crystal & system & method & remark & result \\
\hline
α-cristobalite SiO2(101) with 4.9 single silanols per nm² & band of the Si-O stretch of OH bonded to Si (one mode per cell) at the reacting site after the step O-HfCl(OH)2* + H2O → O-Hf(OH)3* + HCl (earlier: HfCl4 binds at O-H and loses Cl as HCl, then H2O replaces the grafted group's Cl with OH, releasing HCl (twice)), 1.6 nm² cell & rev-vdW-DF2 & not checked against measurements; the product may have lower forms & IIR per cell (E ⊥ surface) 51 km/mol \\
Cl:Si(001)-2×1 & band of the Ge-Si stretch of Si bonded to three Cl and Ge (mixed with the symmetric Si-Cl stretch of Cl bonded to Si; skeletal bend at Si bonded to three Cl and Ge; one mode per cell) at the reacting site after the step SiCl2(g) + Cl* → SiCl3* (at a surface Ge atom next to Ge), 2.4 nm² cell & PBEsol & not checked against measurements; the product may have lower forms; rough, from few k-points & IR intensity per cell summed over both in-plane directions 3.7 km/mol \\
a-Si3N4 with 4.3 NH2 sites/nm² and 4.3 NH sites/nm² & band of the antisymmetric N-H stretch of NH2 bonded to Si (the higher in wavenumber of 2 such; one mode per cell) at the reacting site before the step N-H* + HfCl4 → N-HfCl3* + HCl, 1.2 nm² cell & r²SCAN+rVV10 & not checked against measurements; one small patch, and a learned potential made the glass & IIR per cell (E ⊥ surface) 3.0 km/mol \\
bare Mo(110) surface & band of the twist of CH2 bonded to C and three Mo (mixed with the rock of CH3 bonded to C; antisymmetric deformation of CH3 bonded to C; one mode per cell) at the reacting site before the step Et* + H* → C2H6 (earlier: C2H6 dissociates at a bond to H), 1.1 nm² cell & PBEsol & not checked against measurements & IIR per cell (E ⊥ surface) 0.2 km/mol \\
hydroxylated monoclinic HfO2(-111), with 2.3 terminal OH and 2.3 bridging OH per nm² & band of the Si-O stretch of O bonded to three Hf and Si (mixed with the Hf-O stretch of O bonded to Hf and Si; one mode per cell) at the reacting site after the step O-H* + Si(nPr)Cl3 → O-Si(nPr)Cl2* + HCl, 1.3 nm² cell & PBEsol & not checked against measurements; the product may have lower forms; rough, from few k-points & IR intensity per cell summed over both in-plane directions 210 km/mol \\
fully passivated Ge(100)-2×1 with one OH on each dimer atom along one side of the row and one H on each along the other & band of the Hf-O stretch of O bonded to Ge and Hf (mixed with the motion of the slab's own bonds; Ge-O stretch of O bonded to Ge and Hf; 2 modes per cell) at the reacting site after the step O-H* + Hf(NEtMe)4 → O-Hf(NEtMe)3* + HNEtMe, 1.3 nm² cell & rev-vdW-DF2 & not checked against measurements; the product may have lower forms & IIR per cell (E ⊥ surface) 1.8 km/mol \\
bare Ru(0001) surface & band of the antisymmetric W-C stretch of C bonded to O and W (one mode per cell) at the reacting site after the step W(CO)6 → W(CO)5* + CO*, 1.0 nm² cell & r²SCAN+rVV10 & not checked against measurements; the product may have lower forms & IIR per cell (E ⊥ surface) 0.2 km/mol \\
hydroxylated α-Al2O3(0001), with 15.3 bridging OH per nm² & band of the skeletal bend at CH bonded to two C (mixed with the C-C stretch of CH bonded to two C; bend of CH bonded to two C; the highest in wavenumber of 4 such; one mode per cell) at the reacting site after the step O-H* + SiPh(OMe)3 → O-SiPh(OMe)2* + MeOH, 1.4 nm² cell & PBEsol & not checked against measurements; the product may have lower forms; rough, from few k-points & IR intensity per cell summed over both in-plane directions 1.0 km/mol \\
a-InGaZnO4 surface at a coverage of 6.9 OH/nm² & band of the O-H stretch of hydrogen-bonded OH bonded to two Zn (the lower in wavenumber of 2 such; one mode per cell) at the reacting site after the step O-MoO2Cl* + H2O → O-MoO2(OH)* + HCl (earlier: MoO2Cl2 binds at O-H and loses Cl as HCl), 1.2 nm² cell & PBEsol & not checked against measurements; one small patch, and a learned potential made the glass; the product may have lower forms; rough, from few k-points & IR intensity per cell summed over both in-plane directions 1200 km/mol \\
Si0.5Ge0.5(100), with OH on each dimer's Si and H on its Ge, on alternate sides of the row & band of the Hf-O stretch of O bonded to Hf and Si (mixed with the motion of the slab's own bonds; one mode per cell) at the reacting site after the step O-H* + Hf(NMe2)4 → O-Hf(NMe2)3* + HNMe2, 1.2 nm² cell & PBEsol & not checked against measurements; one random arrangement of the alloy; the product may have lower forms & IIR per cell (E ⊥ surface) 9.0 km/mol \\
bare Al(111) surface & band of the torsion of CH3 bonded to N (one mode per cell) at the reacting site after the step SiMe3(NMe2) → SiMe3* + NMe2*, 1.1 nm² cell & PBEsol & not checked against measurements; the product may have lower forms & IIR per cell (E ⊥ surface) 0.6 km/mol \\
bare Ir(111) surface & band of the bend of SiH bonded to three Ir (the higher in wavenumber of 2 such; one mode per cell) at the reacting site after the step SiH2Cl* → SiH2* + Cl* (earlier: SiH2Cl2 dissociates at its bond to Cl), 1.0 nm² cell & PBEsol & not checked against measurements; one H had left the Si atom beforehand, which the equation doesn't show; the product may have lower forms & IIR per cell (E ⊥ surface) 2.1 km/mol \\